DFT results

Calculations on a neutral Ru-site vacancy (V_{Ru}) in a sheet of ruthenium monosulfide (36-atom cell, Ru-rich) with HSE06 (remark: doubtful: it includes the strain energy of another functional's geometry) yield an energy of formation of 1.28 eV.